| Crystal | Symmetry | Case | Theory | Remark | Substitution energy E_sub [eV] |
|---|---|---|---|---|---|
| TiPN3 | Amm2 | C substituting for N (next to 1 P), 1 in 18 | RPBE | doubtful: it includes the strain energy of another functional's geometry | 3.4 |
| In5AlP6 | Pm | Hg substituting for In (site 2 of 5), 1 in 10 | PBE | - | 1.5 |
| ZrO2 | Ccce | Nb substituting for Zr, under +2% of biaxial strain in the (110) plane, 1 in 8 | PBEsol | - | 3.4 |
| Pb3 S2 Se1 | P-3m1 | substitutional arsenic on the selenium site (AsSe), 1 in 4 | MACE-MPA-0 (machine-learned potential) | - | 1.5 |
| C2 Ta1 Ti1 | R-3m | substitutional phosphorus on the carbon site (PC), 1 in 14 | PET-OMat-S (machine-learned potential) | - | 1.4 |
| ordered Ga0.75Al0.25Sb | R3m | substitutional titanium on the gallium site (TiGa) (site 1 of 3), 1 in 12 | SevenNet-l3i5+D3(BJ) (machine-learned potential) | - | 0.6 |
| Ga1 In2 N3 | P3m1 | substitutional tin on the gallium site (SnGa) (site 1 of 2), 1 in 6 | PET-OMat-S (machine-learned potential) | - | 1.1 |
| Mg2SSe | C2/m | P substituting for S, under -2.4% of biaxial strain in the (11-20) plane ({110} on the underlying cubic axes), 1 in 9 | PET-OMat-S (machine-learned potential) | - | 2.3 |